MnFrHP₃O₁₀ (C2)
functional: r2SCAN+U
average electron effective mass: 0.87 m_e